Calculated properties

| crystal | case | functional | remark | result |
|---|---|---|---|---|
| amorphous InGaZnO4 generated with a cooling rate of 3 K/ps | O atom (bonded to 2 In and 1 Zn; 2.28 Å from the defect) at an O vacancy holding two H (charge +2; as one H on metal and a hydroxyl; the missing O was bonded to 2 In and 1 Ga; nearest metals Ga at 1.9 Å, In at 2.0 Å, In at 2.3 Å, Ga at 3.3 Å and Zn at 3.6 Å) | r²SCAN | not checked against measurements; a learned potential made the glass; without the cell's charged background, about 0.2 eV higher per unit of positive charge; with the core hole its sign may differ | initial-state oxygen 1s core-electron binding energy minus its mean value in the film without defects -0.38 eV; initial-state chemical shift of the O 1s XPS binding energy from the same atom's defect-free value 0.27 eV |
| a-InGaO (In:Ga = 1:1) | O atom (bonded to 1 In and 2 Ga; 3.11 Å from the defect) at an O vacancy (charge 0; the missing O was bonded to 1 In and 3 Ga; nearest metals In at 1.5 Å, Ga at 1.6 Å, Ga at 2.7 Å, Ga at 2.7 Å and Ga at 3.1 Å) | r²SCAN | not checked against measurements; a learned potential made the glass; includes a lasting rearrangement of the glass; with the core hole its sign may differ | initial-state oxygen 1s core-electron binding energy minus its mean value in the film without defects 0.07 eV; initial-state chemical shift of the O 1s XPS binding energy from the same atom's defect-free value -0.14 eV |
| amorphous indium gallium zinc oxide with an atomic ratio of In:Ga:Zn = 2:1:3 | O atom (bonded to 2 In and 2 Zn; 2.66 Å from the defect) at an O vacancy (charge +2; the missing O was bonded to 1 In, 1 Ga and 2 Zn; nearest metals Zn at 2.1 Å, Zn at 2.1 Å, In at 2.4 Å, Ga at 2.6 Å and In at 3.0 Å) | r²SCAN | not checked against measurements; a learned potential made the glass; without the cell's charged background, about 0.2 eV higher per unit of positive charge; with the core hole its sign may differ | initial-state oxygen 1s core-electron binding energy minus its mean value in the film without defects 0.12 eV; initial-state chemical shift of the O 1s XPS binding energy from the same atom's defect-free value 0.34 eV |
| a-InGaO (In:Ga = 3:1) | O atom (bonded to 3 In and 1 Ga; 2.88 Å from the defect) at interstitial H (charge +1; as a hydroxyl; nearest metals In at 2.4 Å, Ga at 2.7 Å, In at 2.7 Å, In at 2.8 Å and In at 2.9 Å) | r²SCAN | not checked against measurements; a learned potential made the glass; without the cell's charged background, about 0.2 eV higher per unit of positive charge; with the core hole its sign may differ | initial-state oxygen 1s core-electron binding energy minus its mean value in the film without defects 0.26 eV; initial-state chemical shift of the O 1s XPS binding energy from the same atom's defect-free value 0.01 eV |
| amorphous indium gallium zinc oxide with an atomic ratio of In:Ga:Zn = 1:1:2 | O atom (neighbours Ga at 1.84 Å (which has 4 O), Zn at 1.91 Å (4 O), In at 2.12 Å (5 O)), quenched structure 3, no defects | r²SCAN | not checked against measurements; a learned potential made the glass | initial-state oxygen 1s core-electron binding energy minus its mean value in the film without defects -0.76 eV |
| amorphous indium gallium zinc oxide with an atomic ratio of In:Ga:Zn = 2:2:1 | O atom (bonded to 2 Ga and 1 Zn; 3.63 Å from the defect) at interstitial H (charge -1; as H on metal; nearest metals Ga at 1.6 Å, Ga at 2.4 Å, Zn at 2.5 Å, Zn at 3.0 Å and In at 3.5 Å) | r²SCAN | not checked against measurements; a learned potential made the glass; usually not the lowest form at this charge; includes a lasting rearrangement of the glass; without the cell's charged background, about 0.2 eV higher per unit of positive charge; with the core hole its sign may differ | initial-state oxygen 1s core-electron binding energy minus its mean value in the film without defects -0.04 eV; initial-state chemical shift of the O 1s XPS binding energy from the same atom's defect-free value 0.14 eV |
| amorphous indium gallium zinc oxide with an atomic ratio of In:Ga:Zn = 3:1:2 | O atom (bonded to 4 In; 3.10 Å from the defect) at an O vacancy holding one H (charge -1; as H on metal; the missing O was bonded to 3 In and 1 Zn; nearest metals In at 1.7 Å, In at 2.1 Å, In at 2.5 Å, In at 2.7 Å and Zn at 3.7 Å) | r²SCAN | not checked against measurements; a learned potential made the glass; it may ionize in a larger cell; metals trap two of the electrons, and in HSE06 such forms are almost never as stable as charge +1; without the cell's charged background, about 0.2 eV higher per unit of positive charge; with the core hole its sign may differ | initial-state oxygen 1s core-electron binding energy minus its mean value in the film without defects 0.28 eV; initial-state chemical shift of the O 1s XPS binding energy from the same atom's defect-free value 0.16 eV |
| amorphous Ga-Zn oxide (Ga:Zn = 1:1) | O atom (bonded to 1 Ga and 3 Zn; 3.50 Å from the defect) at an O vacancy (charge 0; the missing O was bonded to 2 Ga and 2 Zn; nearest metals Zn at 1.7 Å, Ga at 1.8 Å, Ga at 1.8 Å, Zn at 2.6 Å and Zn at 3.1 Å) | r²SCAN | not checked against measurements; a learned potential made the glass; with the core hole its sign may differ | initial-state oxygen 1s core-electron binding energy minus its mean value in the film without defects 0.48 eV; initial-state chemical shift of the O 1s XPS binding energy from the same atom's defect-free value 0.11 eV |